Calculated properties

Task: estimate the MACE-MPA-0 (machine-learned potential) result for Ni3Au intermetallic [Imm2].
Answer: bulk modulus K 168 GPa

Task: estimate the PET-OMAD-S (machine-learned potential) result for In5AlAs2Sb4 [P3m1].
Answer: bulk modulus K 46 GPa